Compound & Symmetry & Case & Method & Remark & Result \\
\hline
GaN & - & pair made of a fluorine-for-nitrogen substitution and a zinc-for-gallium substitution, charge 0, spin 1/2, about C1 symmetry, nucleus: N with 4 Ga at 1.94 to 1.96 Å, 1.96 Å from the atom with the most spin, the higher in isotropic coupling's size of 2 such & HSE06 & this charge is never the stable one & isotropic ¹⁴N hyperfine coupling a 29.4 MHz; axial ¹⁴N hyperfine coupling b (A∥ = a + 2b) 2.84 MHz; quadrupole coupling eQVzz/h of ¹⁴N -0.08 MHz; net spin on the atom (in its Voronoi cell) 0.065 electrons; net s spin on the atom (in its PAW sphere) 0.010 electrons; net p spin on the atom (in its PAW sphere) 0.037 electrons \\
breakup of surface-bound SiHI3 into an adsorbed SiHI2 fragment and one iodine adatom on the scandium/silicon-terminated (010) face of ScSi (c the shortest axis, b the longest) & - & - & optB88-vdW//rev-vdW-DF2 & the same calculation in rev-vdW-DF2 missed its lab check; it probably has a faster way to split; no saddle, as the path falls straight to the products; a reactant or product has no intact minimum & energy of the proposed path's top relative to the gas-phase reactant -4.42 eV \\
m-HfO2 & - & pair made of a sulfur-for-oxygen substitution and a hydrogen interstitial, oxygen site having 3 hafnium neighbours, mean distance 2.08 Å, excess of spin-up over spin-down worth 1 μB at charge 0 and 0 μB at charge -1 & HSE06 + one-dimensional multiphonon theory & one charge is never the lowest (negative U); the host also self-traps holes; from an extrapolated curve; other routes probably dominate; such values missed their lab check badly, and real capture can be far faster & direct multiphonon capture cross-section at 300 K (hole capture at charge -1) 2.8e-20 cm²; direct multiphonon capture cross-section at 150 K (hole capture at charge -1) 7.9e-21 cm²; direct multiphonon capture cross-section at 450 K (hole capture at charge -1) 1.1e-19 cm²; direct multiphonon capture coefficient at 300 K (hole capture at charge -1) 1.9e-13 cm³/s; activation energy of the capture cross-section near 300 K (hole capture at charge -1) 0.08 eV \\
Ag_3 cluster supported on bare rutile TiO2(110) & - & most stable isomer lying flat on the surface & r2SCAN+rVV10 & depends on the slab's thickness & shortest Ag-Ag distance within the cluster 2.65 Å; shortest distance to a surface O atom 2.35 Å; net Bader charge on the cluster 0.82 e; net Hirshfeld spin moment on the cluster 0.0 μB; adhesion energy against the free cluster frozen in this shape (positive if bound) 3.03 eV \\
Ti(0001)/w-Al0.86Sc0.14N(0001)/Ti(0001) junction in short circuit & - & 8 cation planes thick, ordered alloy with zigzag chains of the rarer cation, hcp Ti strained to fit the film, single domain, at the interface that the polarization points toward & r2SCAN+rVV10 & not checked against measurements; an interface reacted & distance from the film's outermost cations to the electrode's first plane 2.57 Å; buckling of the electrode's first plane 0.98 Å; Bader charge of the nearer half of the electrode 1.42 e/nm²; mean Bader charge of the film's outermost N -2.34 e; greatest height of the film's N beyond its outermost cations -0.21 Å \\
SiO2(101) (α-cristobalite, 4.9 single silanols/nm²) & - & band of the bend of OH bonded to Hf and Si (mixed with the bend of OH bonded to Hf; Hf-O stretch of OH bonded to Hf; the lower in wavenumber of 2 such; 2 modes per cell) at the reacting site before the step Hf-O-H* + SiMe3(NMe2) → Hf-O-SiMe3* + HNMe2 (earlier: HfCl4 binds at O-H and loses Cl as HCl, then H2O replaces the grafted group's Cl with OH, releasing HCl (three times)), lateral cell size 1.6 nm² & r2SCAN+rVV10 & such values missed their lab check in r2SCAN+rVV10; less sure, as it couples to atoms that were held & harmonic wavenumber of the band's lowest mode 528 cm-1; harmonic wavenumber of the band's highest mode 539 cm-1 \\
solution-phase (water) cleavage of Si-H in cluster Si(GeH3)3-H representing SiGe, by H2O aided by NH3 & - & 3 added explicit waters, c(etchant) = 1 mol/L, along the associative path & B3LYP-D4/C-PCM & this method missed its lab check & Gibbs energy rise at 25 °C (between the two points that set ωB97M-V's barrier) 113.5 kJ/mol \\
bare Ge(100) p(2×2) surface with tilted dimers & - & Cl atom (bonded to Al, and to Ge of the surface) of intact adsorbed AlMe2Cl, areal coverage of 0.78 per square nanometer & r2SCAN ΔSCF on r2SCAN+rVV10 geometries & not checked against measurements; at best metastable, as a reacted form is lower & core-level Cl 2p3/2 binding-energy shift (relative to Cl bonded to Al in gaseous AlMe2Cl) -1.52 eV; initial-state part of the Cl 2p3/2 shift (relative to Cl bonded to Al in gaseous AlMe2Cl) 1.01 eV; final-state (screening) part of the Cl 2p3/2 shift (relative to Cl bonded to Al in gaseous AlMe2Cl) -2.53 eV \\
monoclinic Ga2O3 & - & pair made of a carbon-for-oxygen substitution and a lithium interstitial, +1 charge state, on the oxygen site with 3 gallium neighbors between 1.84 and 1.94 Å & r2SCAN & - & Bader charge of Ga (mean over 2 atoms 1.6 Å from the defect's centre) 1.66 e; Bader charge of O (mean over 2 atoms 2.2 Å from the defect's centre) -1.34 e; Bader charge of O (mean over 2 atoms 2.4 Å from the defect's centre) -1.32 e; Bader charge of O (one atom 2.6 Å from the defect's centre) -1.15 e; Bader charge of O (one atom 2.9 Å from the defect's centre) -1.35 e; Bader charge of Ga (mean over 2 atoms 3.0 Å from the defect's centre) 1.97 e \\
interstitial O near the interface of SiO2 on 4H-SiC(1-100) & - & 1.8 Å into the 4H-SiC from interface 2, bonded to 1 C + 1 Si at charge +2, bonded to 3 Si at charge -2 & HSE06 & one site in one model; one charge is only metastable; includes a wider rearrangement of the stack; the defect moves or rebonds away from this site; this method missed its lab check; includes rebonding & mass-weighted displacement ΔQ between the charge states (0/-2) 12.4 amu^½ Å \\
reactant complex (RC) for the addition reaction WOF4 + HCOOH → W(HCOO)(OH)F4 in the gas phase & - & multiplicity = 1 & PW6B95-D3(BJ)//ωB97X-D3(BJ) & not checked against measurements & enthalpy at 298 K relative to the separated reactants -50.8 kJ/mol \\
reaction Mo((CH3)3CN)2(N(CH3)2)2* → Mo((CH3)3CN)2(N(CH3)2)* + N(CH3)2* on Si-terminated tetragonal MoSi2(112) precovered with 19.4 Mo per nm² & - & simulation cell of 1.65 nm² in the surface plane & RPBE//rev-vdW-DF2 & no saddle, as the path falls straight to the products; the top lies below the separated reactants or products & energy of the proposed path's top relative to the gas-phase reactant -1.80 eV \\
Si2CN4 & Aea2 & potassium interstitial & DD-RSH-CAM & this charge state isn't settled & distance from the K atom to its nearest neighbour, N (charge -1) 2.57 Å; distance from the K atom to its nearest neighbour, N (charge -3) 2.67 Å \\
the reaction CH3NC(CH3)(O)O* → CH3NC(CH3)O* + O* on Cu(111) & - & - & r2SCAN+rVV10//rev-vdW-DF2 & the same calculation in rev-vdW-DF2 missed its lab check & activation barrier from the adsorbed reactant 0.20 eV \\
reaction HfCp2Cl2* + SiI3* → HfCp2Cl* + SiClI3* on Si-terminated HfSi(210) (axes b < c < a) & - & - & harmonic transition-state theory on r2SCAN+rVV10//rev-vdW-DF2 & the same calculation in rev-vdW-DF2 missed its lab check on barriers; an adsorbate has partly split; only an estimate, as no saddle converged & log10 of the forward rate constant in s⁻¹ (200 °C, per site at unit coverages) -5.5; log10 of the forward rate constant in s⁻¹ (300 °C, per site at unit coverages) -2.3; log10 of the forward rate constant in s⁻¹ (400 °C, per site at unit coverages) 0.0 \\
ordered Mg0.5Zn0.5O & Pmc2_1 & erbium-for-magnesium substitution, ordered structure, atoms exchanged with the bulk elements & r2SCAN with HSE06 band edges & the guest's 4f shell is frozen; not checked against measurements & formation energy with Fermi level in mid gap -2.29 eV; most stable charge with Fermi level in mid gap 1 e \\